DFT results

Within DFT (PBEsol), the band of the antisymmetric C-H stretch of CH3 bonded to Hf (2 modes per cell) at the reacting site after the step O-H* + Hf(MeCp)2Me(OMe) → O-Hf(MeCp)Me(OMe)* + MeCpH on (101) surface of α-cristobalite SiO$_{2}$ with 4.9 Q³ silanols/nm² (in-plane cell area of 1.6 nm²) (remark: not checked against measurements; the product may have lower forms; rough, from few k-points) is found to have an infrared intensity (per cell, summed over both in-plane directions) of 16 km/mol.